formula	space group	system	theory	remark	result	measured
tetragonal Cs2SrF4	I4/mmm	under an applied pressure of 4 GPa	HSE06+BSE	-	electron–hole binding energy of the lowest direct excitonic state 1.267 eV; spectral position of the lowest-energy bright exciton 6.755 eV; refractive index at 589 nm including excitonic effects 1.609	-
monoclinic iodyl fluoride	Cc	-	G0W0+BSE	-	electron–hole binding energy of the lowest direct excitonic state 0.769 eV; spectral position of the lowest-energy bright exciton 3.454 eV; refractive index at 589 nm including excitonic effects 2.237	-
monoclinic aluminum niobate	C2/m	biaxially strained by +1% in the (001) plane	HSE06+BSE	-	electron–hole binding energy of the lowest direct excitonic state 1.155 eV; spectral position of the lowest-energy bright exciton 4.395 eV; refractive index at 589 nm including excitonic effects 2.090	-
rhombohedral lithium niobate	R3c	biaxially strained by -1% in the (0001) plane	HSE06+BSE	-	electron–hole binding energy of the lowest direct excitonic state 0.691 eV; spectral position of the lowest-energy bright exciton 4.605 eV; refractive index at 589 nm including excitonic effects 2.366	unstrained LiNbO3 (R3c): refractive index = 2.2 (at 1550 nm)
trigonal ZrAs2O6F2	P-3m1	under an applied pressure of 8 GPa	G0W0+BSE	-	electron–hole binding energy of the lowest direct excitonic state 0.805 eV; refractive index at 589 nm including excitonic effects 1.839	-
orthorhombic tellurium dioxide	Fdd2	[100]–[010] shear strain: +3%	HSE06+BSE	-	electron–hole binding energy of the lowest direct excitonic state 0.651 eV; spectral position of the lowest-energy bright exciton 4.517 eV; refractive index at 589 nm including excitonic effects 2.299	unstrained TeO2 (phase not stated): refractive index = 2.26 (single crystal, at 630 nm, anomalous Bragg diffraction geometry)
palmierite-type Ba3Nb2O8	-	biaxially strained by -2% in the (10-10) plane	HSE06+BSE	-	electron–hole binding energy of the lowest direct excitonic state 1.218 eV; spectral position of the lowest-energy bright exciton 5.180 eV; refractive index at 589 nm including excitonic effects 1.997	-
glaserite-type K3LuV2O8	-	-	HSE06+BSE	doubtful	electron–hole binding energy of the lowest direct excitonic state 2.147 eV; spectral position of the lowest-energy bright exciton 3.604 eV; refractive index at 589 nm including excitonic effects 1.900	-
trigonal AlSCl	P3m1	+1.5% strain applied along the [1-100] axis	HSE06+BSE	-	electron–hole binding energy of the lowest direct excitonic state 0.429 eV; spectral position of the lowest-energy bright exciton 4.561 eV; refractive index at 589 nm including excitonic effects 2.080	-
orthorhombic MgVO3	Cmcm	-1% strain applied along the [001] axis	HSE06+BSE	-	electron–hole binding energy of the lowest direct excitonic state 3.321 eV; spectral position of the lowest-energy bright exciton 2.885 eV	-
trigonal CsAgHfF6	P312	[1-100]–[11-20] shear strain: +4.5%	HSE06+BSE	-	electron–hole binding energy of the lowest direct excitonic state 3.213 eV	-
trigonal H2P2ZrO6	P-3m1	-	HSE06+BSE	-	electron–hole binding energy of the lowest direct excitonic state 1.161 eV; spectral position of the lowest-energy bright exciton 5.509 eV; refractive index at 589 nm including excitonic effects 1.806	-
monoclinic KO3Cl	-	-	HSE06+BSE	-	electron–hole binding energy of the lowest direct excitonic state 3.556 eV; spectral position of the lowest-energy bright exciton 4.582 eV; refractive index at 589 nm including excitonic effects 1.620	refractive index = 1.409 (monoclinic, at 589 nm, lower of two listed indices)
trigonal CsK2YNb2O8	P-3m1	-	HSE06+BSE	-	electron–hole binding energy of the lowest direct excitonic state 1.697 eV; spectral position of the lowest-energy bright exciton 4.404 eV; refractive index at 589 nm including excitonic effects 1.883	-
LaO2	Amm2	-	HSE06+BSE	doubtful	electron–hole binding energy of the lowest direct excitonic state 1.349 eV; spectral position of the lowest-energy bright exciton 3.564 eV; refractive index at 589 nm including excitonic effects 2.022	-
monoclinic CsKGe2F6	Pm	-	HSE06+BSE	-	electron–hole binding energy of the lowest direct excitonic state 1.755 eV; spectral position of the lowest-energy bright exciton 3.251 eV; refractive index at 589 nm including excitonic effects 1.760	-